HSE06 on r²SCAN geometries gives an O atom (bonded to 1 In, 1 Ga and 1 Zn; 2.89 Å from the defect) (the lower in coupling of 2 such) at an O vacancy (charge 0; the missing O was bonded to 4 Zn; nearest metals Zn at 1.6 Å, Zn at 1.6 Å, Zn at 1.7 Å, Zn at 2.1 Å and Ga at 3.5 Å) in amorphous In-Ga-Zn-O (In:Ga:Zn = 5:1:6) (remark: such values missed their lab check; a learned potential made the glass) a C_Q(¹⁷O) of 4.04 MHz.
r²SCAN with semicore states predicts that an O atom (bonded to 2 Ga and 1 Zn at 1.87 to 1.96 Å) in a-GaZnO (Ga:Zn = 2:1) (pristine, quenched model 4) (remark: such values missed their lab check; a learned potential made the glass) has a C_Q(¹⁷O) of 5.17 MHz.
r²SCAN with semicore states predicts that an O atom (bonded to 1 In and 2 Ga at 1.83 to 2.19 Å) in amorphous In-Ga oxide (In:Ga = 1:5) (defect-free, quenched sample 6) (remark: such values missed their lab check; a learned potential made the glass) has a C_Q(¹⁷O) of 5.89 MHz.
r2SCAN gives an O atom (bonded to 3 Ga; 3.49 Å from the defect) at interstitial H (charge -1; as a hydroxyl; nearest metals Ga at 2.3 Å, Ga at 2.4 Å, Ga at 2.6 Å, Zn at 2.7 Å and Ga at 3.1 Å) in a-GaZnO (Ga:Zn = 5:1) (remark: such values missed their lab check; a learned potential made the glass; metals trap two of the electrons) a C_Q(¹⁷O) of 5.06 MHz and an EFG tensor asymmetry of 0.18.
LAK on r²SCAN geometries gives an O atom (bonded to 2 In and 2 Ga at 1.89 to 2.47 Å) in amorphous In-Ga-Zn-O (In:Ga:Zn = 1:4:1) (pristine, quenched model 4) (remark: such values missed their lab check; a learned potential made the glass) a C_Q(¹⁷O) of 1.65 MHz.
r2SCAN gives an O atom (bonded to 2 In and 1 Ga; to 2 In and 2 Ga without the defect; 2.88 Å from the defect) at interstitial H (charge -1; as a hydroxyl; nearest metals Ga at 2.4 Å, Ga at 2.5 Å, Ga at 2.5 Å, In at 2.9 Å and Ga at 3.2 Å) in amorphous In-Ga oxide (In:Ga = 1:2) (remark: such values missed their lab check; a learned potential made the glass; metals trap two of the electrons, and in HSE06 such forms are almost never as stable as charge +1; the sign means little, as η is near 1) a C_Q(¹⁷O) of -4.03 MHz and an EFG tensor asymmetry of 0.97.
LAK on r²SCAN geometries gives an O atom (bonded to 1 In, 1 Ga and 1 Zn; 3.70 Å from the defect) at an O vacancy (charge +2; the missing O was bonded to 2 In and 1 Zn; nearest metals Zn at 1.9 Å, In at 1.9 Å, In at 2.3 Å, In at 3.1 Å and In at 3.2 Å) in amorphous In-Ga-Zn-O (In:Ga:Zn = 4:1:1) (remark: such values missed their lab check; a learned potential made the glass) a C_Q(¹⁷O) of -3.40 MHz.
r2SCAN gives an O atom (bonded to 1 In and 2 Ga; 2.75 Å from the defect) at interstitial H (charge +1; as a hydroxyl; nearest metals Ga at 2.5 Å, In at 2.6 Å, Ga at 2.6 Å, Ga at 2.7 Å and In at 2.8 Å) in a-InGaO (In:Ga = 1:1) (remark: such values missed their lab check; a learned potential made the glass; includes a lasting rearrangement of the glass) a C_Q(¹⁷O) of 5.73 MHz and an EFG tensor asymmetry of 0.01.
r2SCAN gives an O atom (bonded to 1 In and 2 Zn; 3.78 Å from the defect) at interstitial H (charge +1; as a hydroxyl; nearest metals Zn at 2.4 Å, Zn at 2.5 Å, Zn at 2.5 Å, Zn at 2.6 Å and Zn at 2.6 Å) in a-InZnO (In:Zn = 1:5) (remark: such values missed their lab check; a learned potential made the glass; includes a lasting rearrangement of the glass) a C_Q(¹⁷O) of 3.46 MHz and an EFG tensor asymmetry of 0.52.
LAK on r²SCAN geometries predicts that an O atom (bonded to 3 Ga at 1.83 to 1.90 Å) in amorphous Ga2O3 (defect-free, quenched sample 6) (remark: such values missed their lab check; a learned potential made the glass) has a C_Q(¹⁷O) of 4.60 MHz.
r²SCAN with semicore states predicts that an O atom (bonded to 2 Ga and 1 Zn at 1.81 to 2.00 Å) in a-GaZnO (Ga:Zn = 1:1) (pristine, quenched model 4) (remark: such values missed their lab check; a learned potential made the glass) has a C_Q(¹⁷O) of 5.18 MHz.
r2SCAN predicts that an O atom (bonded to 2 In and 1 Ga; 3.13 Å from the defect) at interstitial H (charge -1; as H on metal; nearest metals In at 1.7 Å, In at 2.1 Å, In at 2.9 Å, Ga at 3.0 Å and In at 3.6 Å) in amorphous In-Ga oxide (In:Ga = 3:1) (remark: such values missed their lab check; a learned potential made the glass; usually not the lowest form at this charge; includes a lasting rearrangement of the glass) has a C_Q(¹⁷O) of 3.59 MHz and an EFG tensor asymmetry of 0.07.
HSE06 on r²SCAN geometries predicts that an O atom (bonded to 4 Zn; 3.65 Å from the defect) at an O vacancy (charge +2; the missing O was bonded to 2 Ga and 2 Zn; nearest metals Ga at 2.1 Å, Zn at 2.2 Å, Zn at 2.4 Å, Ga at 2.4 Å and Zn at 3.2 Å) in amorphous In-Ga-Zn-O (In:Ga:Zn = 2:1:3) (remark: such values missed their lab check; a learned potential made the glass) has a C_Q(¹⁷O) of 3.94 MHz.
HSE06 on r²SCAN geometries predicts that an O atom (bonded to 2 Ga and 1 Zn; 3.00 Å from the defect) at an O vacancy (charge 0; the missing O was bonded to 1 Ga and 3 Zn; nearest metals Zn at 1.6 Å, Ga at 1.6 Å, Zn at 2.4 Å, Zn at 2.4 Å and Ga at 3.2 Å) in a-GaZnO (Ga:Zn = 1:5) (remark: such values missed their lab check; a learned potential made the glass) has a C_Q(¹⁷O) of 5.88 MHz.
HSE06 on r²SCAN geometries gives an O atom (bonded to 1 In, 1 Ga and 1 Zn; 2.11 Å from the defect) at interstitial H (charge +1; as a hydroxyl; nearest metals Zn at 2.4 Å, Zn at 2.5 Å, Zn at 2.7 Å, Zn at 2.8 Å and Ga at 3.1 Å) in amorphous In-Ga-Zn-O (In:Ga:Zn = 3:1:2) (remark: such values missed their lab check; a learned potential made the glass) a C_Q(¹⁷O) of 4.59 MHz.
r²SCAN with semicore states gives an O atom (bonded to 2 In and 2 Zn at 2.02 to 2.15 Å) in a-InZnO (In:Zn = 1:2) (pristine, quenched model 5) (remark: such values missed their lab check; a learned potential made the glass) a C_Q(¹⁷O) of -2.17 MHz.